DFT results

1. hexagonal LaScZn<sub>4</sub> (space group P6/mmm): HSE06 hybrid DFT softest optical mode frequency at q = 0 (negative if unstable) 51.14 1/cm
2. rhombohedral LuScCS (space group R3m): HSE06 hybrid DFT softest optical mode frequency at q = 0 (negative if unstable) 151.3 1/cm
3. MgGa2O4 (space group Cmcm): SG4 softest optical mode frequency at q = 0 (negative if unstable) 51.65 1/cm
4. rhombohedral CdHg<sub>2</sub>Zn<sub>2</sub>S<sub>5</sub> (space group R3m): GGA-PBEsol softest optical mode frequency at q = 0 (negative if unstable) 20.74 1/cm
5. In2GaAlAs4 (space group P-4m2): DFT-LDA softest optical mode frequency at q = 0 (negative if unstable) 49.55 1/cm
6. hexagonal La<sub>2</sub>GaAl<sub>2</sub>Ge (space group P-6m2), +0.5% (0001) biaxial strain: HSE06 hybrid DFT softest optical mode frequency at q = 0 (negative if unstable) 37.74 1/cm
7. Ba2FeTaO6 (space group Fm-3m), on the lattice of Ba2AlTaO6: HSE06 hybrid DFT softest optical mode frequency at q = 0 (negative if unstable) 136.9 1/cm
8. orthorhombic BaCuAs<sub>2</sub> (space group Cmcm): GGA-PBEsol softest optical mode frequency at q = 0 (negative if unstable) 73.19 1/cm
9. tetragonal Y<sub>2</sub>FeZnC (space group P4/mmm): HSE12s softest optical mode frequency at q = 0 (negative if unstable) 77.73 1/cm
10. tetragonal Pt<sub>2</sub>Pd<sub>3</sub> (space group I4/mmm): GGA-PBEsol softest optical mode frequency at q = 0 (negative if unstable) 68.20 1/cm
11. Zr3TaC2N2 (space group R-3m), -3% biaxial strain in the (0001) plane: PET-OMat-S (machine-learned potential) softest optical mode frequency at q = 0 (negative if unstable) 110.5 1/cm
12. cubic NbNiCuIn (space group F-43m): PET-OMat-S (machine-learned potential) softest optical mode frequency at q = 0 (negative if unstable) 139.0 1/cm
13. AuGa (space group Pnma): r2SCAN meta-GGA softest optical mode frequency at q = 0 (negative if unstable) 40.20 1/cm
14. tetragonal CsNaPdH<sub>2</sub> (space group I4mm), under biaxial strain of +1.5% in the (001) plane, other dimensions fixed: r²SCAN+D3(BJ)-ATM softest optical mode frequency at q = 0 (negative if unstable) -32.34 1/cm
15. Heusler TiFe<sub>2</sub>Sn: DFT-LDA softest optical mode frequency at q = 0 (negative if unstable) 238.1 1/cm
16. Cd6Te5Se (space group Cm), +0.75% biaxial strain in the (010) plane: bond-order (force field) softest optical mode frequency at q = 0 (negative if unstable) 40.28 1/cm
17. Mo4ZnGaC2 (space group P-6m2): PET-MAD-S 1.6 (machine-learned potential) softest optical mode frequency at q = 0 (negative if unstable) 71.81 1/cm
18. cubic AgZnIn (space group F-43m): HSE06 hybrid DFT softest optical mode frequency at q = 0 (negative if unstable) 102.9 1/cm
19. RbLaSTe (space group R3m): PET-MAD-S 1.6 (machine-learned potential) softest optical mode frequency at q = 0 (negative if unstable) 66.97 1/cm, lattice thermal conductivity at room temperature, averaged over x, y and z 2.109 W/(m·K), lattice thermal conductivity perpendicular to the c axis at room temperature 2.527 W/(m·K), κ<sub>L</sub>,c(300 K) 1.274 W/(m·K), Tr(κ<sub>L</sub>)/3 at room temperature with zero isotopic mass variance 2.131 W/(m·K)
20. 2H-copper aluminum oxide (space group P6<sub>3</sub>/mmc), -3% axial strain in the [1-100] direction: r2SCAN meta-GGA softest optical mode frequency at q = 0 (negative if unstable) 76.80 1/cm, lattice thermal conductivity at room temperature, averaged over x, y and z 72.28 W/(m·K), lattice thermal conductivity perpendicular to the c axis at room temperature 66.11 W/(m·K), κ<sub>L</sub>,c(300 K) 84.61 W/(m·K), Tr(κ<sub>L</sub>)/3 at room temperature with zero isotopic mass variance 73.41 W/(m·K); vs experiment: unstrained CuAlO2 (delafossite, R-3m): thermal conductivity 3.5 W/(m K) (298 K, bulk material)
21. CaAgZnSi2 (space group I-4m2), +1.5% biaxial strain in the (001) plane: HSEsol softest optical mode frequency at q = 0 (negative if unstable) 86.44 1/cm
22. orthorhombic HfPbO<sub>4</sub> (space group Pmmm): GGA-PBEsol softest optical mode frequency at q = 0 (negative if unstable) 44.15 1/cm, lattice thermal conductivity at room temperature, averaged over x, y and z 9.511 W/(m·K), Tr(κ<sub>L</sub>)/3 at room temperature with zero isotopic mass variance 9.531 W/(m·K)
23. orthorhombic B<sub>2</sub>NP (space group Pmn2<sub>1</sub>): GGA-PBEsol softest optical mode frequency at q = 0 (negative if unstable) 201.8 1/cm, lattice thermal conductivity at room temperature, averaged over x, y and z 77.34 W/(m·K), Tr(κ<sub>L</sub>)/3 at room temperature with zero isotopic mass variance 82.12 W/(m·K)
24. tetragonal Ca<sub>3</sub>Zn<sub>2</sub>Ga (space group P4/mmm): WC softest optical mode frequency at q = 0 (negative if unstable) 89.20 1/cm
25. orthorhombic Rb<sub>2</sub>TeS<sub>2</sub> (space group Cmc2<sub>1</sub>), +3% (001) biaxial strain: GGA-PBEsol softest optical mode frequency at q = 0 (negative if unstable) 39.86 1/cm
26. trigonal HfZr<sub>2</sub>S<sub>2</sub>Se<sub>4</sub> (space group P3m1), at 1.5 gigapascals: MACE-MPA-0+D3(BJ) (machine-learned potential) softest optical mode frequency at q = 0 (negative if unstable) 20.84 1/cm
27. rhombohedral strontium carbonate (space group R3m), +2% axial strain in the [1-100] direction: PBEsol+D3(BJ) softest optical mode frequency at q = 0 (negative if unstable) 176.8 1/cm
28. monoclinic InGaI<sub>6</sub> (space group C2): HSE06+D3(BJ) softest optical mode frequency at q = 0 (negative if unstable) 45.10 1/cm
29. tetragonal Zn<sub>5</sub>InTe (space group P4/mmm): HSE06 hybrid DFT softest optical mode frequency at q = 0 (negative if unstable) -34.38 1/cm
30. tetragonal TaGa<sub>2</sub>Al<sub>3</sub> (space group P-4m2), same cell size and shape as HfGa<sub>2</sub>Al<sub>3</sub>: GGA-PBEsol softest optical mode frequency at q = 0 (negative if unstable) 92.41 1/cm
31. InAl3Sb4 (space group Pmm2): r2SCAN meta-GGA softest optical mode frequency at q = 0 (negative if unstable) 48.60 1/cm, ε<sub>∞</sub> (isotropic average) 11.11, isotropically averaged refractive index n(λ → ∞) 3.333
32. cubic ZnAg<sub>3</sub> (space group Pm-3m): rev-vdW-DF2 softest optical mode frequency at q = 0 (negative if unstable) 76.82 1/cm